{"compound": "IrSi", "space_group": "Pnma", "system": "S migration by the interstitial mechanism, on the way S takes a site of Si and pushes that atom out", "method": "PBEsol on rescaled r2SCAN geometries", "remark": "not checked against measurements", "activation barrier for 3D migration neglecting zero-point vibrational energy [eV]": 1.68, "3D diffusion barrier with r2SCAN zero-point correction [eV]": 1.64}
{"compound": "zinc blende CSi", "system": "substitutional Co on the Si site, total spin moment of 1 μB in the 0 charge state and 2 μB in the -1 charge state, with a metastable structure in the -1 charge state", "method": "HSE06", "mass-weighted lattice relaxation ΔQ between the 0 and -1 charge states [amu^½ Å]": 0.78, "maximum displacement of any atom between the q = 0 and q = -1 geometries [Å]": 0.09}
{"compound": "hydroxylated α-Al2O3 (0001) with terminal and bridging OH densities of 5.1 and 5.1 nm⁻² respectively", "system": "reaction O-H* + MgCp2 → O-Mg(C5H5)* + CpH (first ligand exchange), periodic cell with a 1.37 nm² cross section", "method": "RPBE//r2SCAN+rVV10", "remark": "r2SCAN+rVV10 missed its lab check on barriers; other bonds change too; the path ends above the lowest product, and the step's own rise may be far lower", "overall kinetic barrier (largest E_later − E_earlier over all pairs of states, counting desorption) [eV]": 1.45}
{"compound": "C diffusion along the coincidence interface of Cu(111) with two sheets of graphene", "system": "matched at 12:13 surface cells, rotated by 16.1°, graphene strained by -1.5% and -1.5%", "method": "RPBE+D4", "remark": "the same calculation in r2SCAN missed its lab check; an idealized interface; its electronic state is unsure; its dispersion energy is unsure", "energy of C in the interstitial position above its ground-state configuration there [eV]": 0.00}
{"compound": "aqueous oxidation of the Si-Si bond of Si(OH)3-SiH2CH3 (a cluster model of carbon-doped silicon) by H2O2", "system": "stepwise oxidation mechanism, 3 additional explicit waters, etchant concentration 1 mol/L", "method": "ωB97M-V/SMD//B3LYP-D4", "remark": "this method missed its lab check; the change with temperature is unreliable", "Δ‡G at 80 °C (greatest increase from the reactants or any preceding local minimum) [kJ/mol]": 115.8, "log10 of the pseudo-first-order Eyring rate constant per bond in s⁻¹ at 80 °C and 1 mol/L etchant": -4.3}
{"compound": "monoclinic Ga2O3", "system": "Mg–Ga complex (Mg_Ga–Ga_i), charge +1, spin 1/2, on the Ga site with 6 O at a mean 2.00 Å, about C1 symmetry, nucleus: O with 2 Ga at 1.82 Å and 1 Mg at 2.05 Å, 2.92 Å from the atom with the most spin", "method": "r2SCAN on HSE06 geometries", "remark": "this charge is never the stable one", "¹⁷O quadrupole coupling constant [MHz]": 4.63, "site spin magnetisation (Voronoi-cell integration) [electrons]": 0.091}
{"compound": "splitting of surface-bound NH into adsorbed hydrogen and nitrogen atoms on Pt(111)", "method": "rev-vdW-DF2", "remark": "not checked against measurements", "reaction energy relative to isolated adsorbed species, without coadsorbate interactions [eV]": 0.35}
{"compound": "hydroxylated (001) surface of anatase TiO2 with 4.7 terminal OH groups per nm²", "system": "C atom (bonded to 2 H and 2 C; one of 2 alike) of intact adsorbed trimethyl(pyrrolidino)silane, adsorbed at a surface density of 0.78 × 10¹⁴ per cm²", "method": "r2SCAN+rVV10", "remark": "the real surface's full reconstruction is left out; at best metastable, as a reacted form is lower", "length of the C–H bond [Å]": 1.09, "shortest C–C bond length [Å]": 1.52, "upper end of the C–C bond-length range [Å]": 1.53, "z − z(top heavy atom of the adsorbate-free surface) [Å]": 2.2}
{"compound": "diffusion of the pair of substitutional Ti and a vacancy on Ni sites in bulk CsCl-type NiAl", "method": "r2SCAN", "remark": "not checked against measurements", "migration activation energy [eV]": 2.87}
{"compound": "monoclinic HfO2(-111) hydroxylated to 2.3 terminal OH/nm² and 2.3 bridging OH/nm²", "system": "reaction O-H* + SiH3Me → O-SiH2Me* + H2 (first ligand exchange), periodic cell with a 1.31 nm² cross section", "method": "rev-vdW-DF2//r2SCAN+rVV10", "remark": "not checked against measurements", "reactant adsorption energy (negative if bound) [eV]": -0.53, "reaction energy after byproduct desorption, relative to the separated reactants [eV]": -0.97, "net energy change from isolated reactants to isolated products at the most favorable site examined [eV]": -1.14, "energy of the adsorbed products relative to the separated reactants, prior to desorption [eV]": -1.14, "desorption energy of the gas-phase product [eV]": 0.17}
{"compound": "O2Ru", "space_group": "No. 136", "system": "F_i migration", "method": "r2SCAN", "remark": "not checked against measurements; run without spin, though r2SCAN would give the crystal moments; an unconverged hop may be higher; a lower path may have been missed", "[001] migration barrier ΔE_mig without zero-point vibrational energy (ZPVE) [eV]": 0.15, "energy barrier to diffusion along [001] with zero-point correction [eV]": 0.14}
{"compound": "vacancy on the Ga site near the interface of Al2SiO5 and GaN (0001)", "system": "4.1 Å into GaN from interface 2, N-face GaN (000-1) / Al2SiO5, 4-fold N coordination", "method": "HSE06", "remark": "one site in one model; a metastable level; the defect moves or rebonds away from this site; not converged with the cell's size; this method missed its lab check; includes rebonding", "optical (vertical) defect level for charge +2 → +1, referenced to the valence band edge of GaN [eV]": 2.78, "E_relax after vertical transition (+2 → +1) [eV]": 1.43, "optical (vertical) defect level for charge +1 → +2, referenced to the valence band edge of GaN [eV]": 0.14, "E_relax after vertical transition (+1 → +2) [eV]": 1.22, "1D configuration coordinate offset ΔQ, charge states +2/+1 [amu^½ Å]": 15.2}
{"compound": "reaction Zr(C2H5)CpCl2* + H* → ZrCpCl2* + C2H6* on Al-terminated D023-ZrAl3(110)", "method": "r2SCAN+rVV10//rev-vdW-DF2", "remark": "this method puts whole depositions too far uphill; a bond is so stretched that an adsorbate may be little more than its pieces", "reaction energy relative to isolated adsorbed species, without coadsorbate interactions [eV]": -0.65}
{"compound": "ScCp3 adsorbed on Al/Sc-terminated Al3Sc(111) precovered with 3.4 C2H5 per nm²", "system": "simulation cell of 2.03 nm² in the surface plane", "method": "rev-vdW-DF2", "remark": "the layer rearranges into a higher form than its reference, and a lower one may exist", "net atoms-in-molecules (AIM) charge of the adsorbate [e]": -0.29, "adsorption-induced work function shift Δφ [eV]": -0.37, "highest harmonic wavenumber of the adsorbate [cm-1]": 3158}
{"compound": "aqueous reaction HF + C2H8O2Si2 (SMILES O[Si]1(O)C[SiH2]C1) → SiF(OH)2(CH2SiH2CH3)", "system": "in pure water, 1 M undissociated molecules, continuum solvation only", "method": "LC-ωPBE-D3(BJ)/SMD//B3LYP-D4", "remark": "checked against only a few measurements; the continuum hydrates HF too weakly", "free energy of reaction ΔG_r (T = 25 °C) [kJ/mol]": -188.6}
{"compound": "CH3 adsorbed on Si-terminated tetragonal MoSi2(112) precovered with 5.6 I per nm²", "system": "1.24 nm² cell", "method": "r2SCAN+rVV10//rev-vdW-DF2", "remark": "the same calculation in rev-vdW-DF2 missed its lab check on clean surfaces; the surface itself rearranges; the search may have missed a lower arrangement of the layer", "adsorption energy ΔE_ads (exothermic negative) [eV]": -2.02, "adsorption energy relative to that on the clean surface (positive = destabilized) [eV]": 0.78}
{"compound": "the reaction CH3CH2OH* → CH3CH2O* + H* on Mo(110) precovered with 10.7 O per nm²", "system": "1.12 nm² cell", "method": "rev-vdW-DF2", "remark": "the layer has a lower arrangement that the search missed", "d_TS(O-H), breaking bond [Å]": 1.29, "imaginary frequency of the transition state (magnitude, rigid slab) [cm-1]": 1453, "net adsorbate charge at the transition state from Bader analysis [e]": -0.30, "zero-point energy contribution to the forward activation barrier [eV]": -0.19}
{"compound": "Nb atom dissolved interstitially in amorphous W50Si20N30", "system": "initially placed in the largest voids and relaxed, averaged over sites", "method": "r2SCAN", "remark": "a learned potential made the glass", "atoms-in-molecules (AIM) charge on Nb in its relaxed site [e]": 1.38, "Bader volume of Nb at its equilibrium site [Å3]": 12.8, "Nb magmom, relaxed site [Bohr magnetons]": 0, "distance from Nb to its nearest neighbor at rest [Å]": 2.12}
{"compound": "monolayer MoS2 capped with amorphous HfO2", "system": "S atom (bonded to 3 Mo at 2.35 to 2.37 Å; 3.1 Å from the defect's centre; 1.5 Å into the monolayer MoS2 from the other interface) at an S vacancy (charge -1; spin moment 1 μB; 1.5 Å into the monolayer MoS2 from the interface) in a stack", "method": "PBEsol ΔSCF on HSE06+D3(BJ) geometries", "remark": "atoms' shifts narrowly missed their lab check; one small model of the interface", "initial-state contribution to the S 2p core-level shift relative to the same atom without the defect [eV]": -0.58, "final-state component of the S 2p CLS vs. the same atom in the defect-free cell [eV]": 0.12}
{"compound": "GaInO4Zn", "space_group": "No. 10", "system": "N–N complex (N_O–N_O), Ga and Zn ordered in rows, charge +2, spin 1, on the O site with 2 Ga and 2 Zn at a mean 1.99 Å and the O site with 3 In and 1 Zn at a mean 2.12 Å, about C1 symmetry, nucleus: O with 2 Ga at 1.90 to 1.96 Å and 2 Zn at 2.02 to 2.10 Å, 3.64 Å from the atom with the most spin", "method": "r2SCAN on HSE06 geometries", "remark": "the ground state is unsure; in a test radical the isotropic part was over 25% off the all-electron value", "isotropic ¹⁷O hyperfine constant A_iso [MHz]": -7.30, "anisotropic part b of the ¹⁷O hyperfine interaction (A∥ = a_iso + 2b) [MHz]": -1.60}
{"compound": "reaction Ta(N(CH3)2)5(NH)* + H* → Ta(N(CH3)2)4(NH)* + HN(CH3)2* on N-terminated ε-TaN(10-11)", "method": "rev-vdW-DF2", "remark": "this method missed its lab check", "activation energy relative to the separately adsorbed reactants [eV]": 1.85}
{"compound": "one additional B atom incorporated in an amorphous Ti42Si8N50 matrix", "system": "in one cell, at the highest saddle of the easiest endless path, with nearby atoms N 1.39, Si 1.90, Si 2.14, Ti 2.15 Å away, without zero-point energy", "method": "PBEsol on rescaled r2SCAN geometries", "remark": "not checked against measurements; a cell of the glass isn't fully settled; the settled glass's own saddles weren't calculated, which makes the barrier unsure; for H in metallic glasses such barriers are mostly above the measured ones; a learned potential made the glass", "activation energy of permeation per atom, relative to α-rhombohedral B [eV]": 1.89}
{"compound": "InH2Cl···AlH2Cl product complex formed by gas-phase ligand exchange between InHCl2 and AlH3", "system": "spin singlet", "method": "ωB97X-D3(BJ)", "Mayer bond order (MBO) of the additional Cl–Al bond linking the reactants": 0.78, "net charge of the first reactant fragment from Hirshfeld population analysis [e]": 0.01}
{"compound": "germanium vacancy close to the Ge(001)/Al2O3 interface", "system": "interface 1: upper (001) face of Ge next to Al2O3, distance into Ge: 7.6 Å, site coordination: 4 Ge", "method": "HISS", "remark": "one site in one model; not converged with the cell's size; the same calculation in HSE06 missed its lab check", "thermodynamic transition level ε(0/-1) relative to the Ge valence band maximum [eV]": 0.15, "thermodynamic transition level ε(-1/-2) relative to the Ge valence band maximum [eV]": 0.34}